Computed values

tetragonal ordered Mg₃Sn₀.₅Si₀.₅O in P4/mmm, #123; SevenNet-l3i5 (machine-learned potential); incompressibility: 82 GPa
rhombohedral CrV₂TiC₄ in R3m, #160; SevenNet-l3i5 (machine-learned potential); incompressibility: 339 GPa
monoclinic C₁₃H₉BrN₂O₂Se in P2₁/c, #14; rVV10; incompressibility: 15 GPa
tetragonal ZrKRbCl₆ in I4̄, #82; PBEsol; incompressibility: 11 GPa
hexagonal PtSrSb in P6₃/mmc, #194; SevenNet-0 (machine-learned potential); incompressibility: 65 GPa
trigonal YIn₃Sc₂P₆ in P3m1, #156; MACE-MPA-0 (machine-learned potential); incompressibility: 86 GPa
orthorhombic ordered In₀.₅Ga₀.₅N in Pmc2₁, #26; PET-OMAD-S (machine-learned potential); incompressibility: 153 GPa
tetragonal GaSc₂YC in P4/mmm, #123; HSE06; incompressibility: 100 GPa